DFT results

Task: estimate the PBEsol ΔSCF on r2SCAN+rVV10 geometries result for a surface Ga atom (bonded to 4 O, and to F of the adsorbate; 1.5 Å below the adsorbate-free surface's top heavy atom) beside reacted F2 (split into F (on Ga and Zn) and F (on Ga)) on am-InGaZnO4 with a surface OH concentration of 6.9 per nm² (coverage 0.86 per nm²) (remark: its lab check passed, but had no case like this; one small patch, and a learned potential made the glass; the surface is metastable, as it has a lower form; its calibration, in a metal, may not carry over; other products may be lower).
Answer: Ga 2p3/2 binding energy (referenced to the vacuum level of the adsorbate-free surface, calibrated to one measured line) 1122.34 eV

Q: What does DFT-HSE06 give for a gallium dangling bond back-bonded to three nitrogen atoms near the interface of Al2O3 with the (0001) surface of Al0.25Ga0.75N (0.9 Å into the Al0.25Ga0.75N from interface 1, the Ga face, (0001), of Al0.25Ga0.75N against Al2O3, total charge 0, reaction: Ga• + H2O → Ga-OH + H) (remark: one path at one site in one model; the released atom ends up bonded, not free; not checked against measurements)?
A: The ETS − EFS is 0.42 eV.

Task: estimate the transition-state theory on RPBE//r2SCAN+rVV10 result for the etch step (*O)2SiF2 + Cl2(g) → (*O)SiClF2 + *OCl (Cl2 breaking the Si-O back bond) on hydroxylated α-quartz SiO2(0001) (9.7 geminal silanols/nm²) (1.44 nm² cell) (remark: r2SCAN+rVV10 missed its lab check on barriers; a lower path may exist).
Answer: log10 of the elementary-step rate per free surface site in s⁻¹ from the gas at p = 1 Torr and T = 25 °C -49.8, log10 of the elementary-step rate per free surface site in s⁻¹ from the gas at p = 1 Torr and T = 250 °C -27.7 and log10 of the elementary-step rate per free surface site in s⁻¹ from the gas at p = 1 Torr and T = 600 °C -15.7

Q: What does r2SCAN ΔSCF on r2SCAN+rVV10 geometries give for a C atom (bonded to O and Co, and to O of the surface) of intact adsorbed CoCp(CO)2 on hydroxylated monoclinic HfO2(-111), with 2.3 terminal OH and 2.3 bridging OH per nm² (coverage 0.76 per nm²) (remark: its lab check passed, but had no case like this; a bond of the surface opens; less sure, as electrons probably drifted into a level that the hole pulls down)?
A: The C 1s binding energy (referenced to the vacuum level of the adsorbate-free surface, calibrated to one measured line) is 292.35 eV.

Q: What does PBEsol ΔSCF on r2SCAN+rVV10 geometries give for a surface Ru atom (bonded to 2 H and 9 Ru; 0.1 Å below the adsorbate-free surface's top heavy atom) beside intact adsorbed NH2 on ruthenium (0001) bearing a complete H adlayer in the fcc positions (coverage 0.99 per nm²) (remark: at best metastable, as a reacted form is lower; a bond of the surface opens)?
A: The Ru 3d5/2 core-level binding energy (CLBE, Fermi-level reference, aligned to one measured peak) is 279.67 eV and the Ru 3d5/2 relative binding energy (substrate line set to zero) is -0.32 eV.

Q: What does PBEsol on HSE06 geometries give for Al_Si-Co_i in silicon (Si) (charge 0, spin 1, about C3v symmetry, nucleus: Si with 4 Si at 2.36 to 2.39 Å and 1 Co at 2.77 Å, 2.77 Å from the atom with the most spin, mean of 3 alike)?
A: The spin density integrated over the atom's Voronoi cell is 0.006 electrons.

Q: What does RPBE//rev-vdW-DF2 give for the reaction BH2Br* → BH2* + Br* on Mo(321)?
A: The forward activation barrier from the adsorbed reactant is 0.00 eV and the ETS − E(gas-phase reactant) is -2.01 eV.

Q: What does r2SCAN + T-matrix and Boltzmann transport give for the Hf_Ga defect in alpha-gallium oxide (charge +1, no free-carrier scattering, averaged over directions) (remark: this method missed its lab check on dopants that give free carriers; the defect's scattering is probably a little low)?
A: The κph (T = 300 K, n_def = 1 × 10¹⁷ cm⁻³) is 16.3 W/m·K, the κL at 300 K with 1 × 10¹⁸ defects/cm³ is 16.3 W/m·K, the lattice thermal conductivity κl (300 K, 1e19 defects/cm³) is 15.9 W/m·K, the phononic thermal conductivity at 300 K with 1 × 10²⁰ defects per cubic centimeter is 13.8 W/m·K and the κ_lat(300 K) at a defect concentration of 1×10²¹ cm⁻³ is 8.56 W/m·K.

Task: estimate the rev-vdW-DF2//r2SCAN+rVV10 result for the reaction Mo(PhEt)2 → C16H19Mo* + H* (by C-H scission; Mo(PhEt)2 = bis(ethylbenzene)molybdenum) at a full inhibitor layer of (dimethylamino)trimethylsilane (bound by SiMe3(NMe2) → SiC5H14N* + ½ H2; 2.0 per nm²) on bare W(110) (1.48 nm² cell) (remark: not checked against measurements; an unconfirmed saddle; other bonds change too; the inhibitors move aside, over an unknown barrier).
Answer: activation energy Ea referenced to the adsorbed state 1.71 eV